DFT results

crystal; system; method; remark; electron affinity [eV]
In2Sb2TeSe5; ultrathin sheet; DFT-LDA; doubtful; 5.22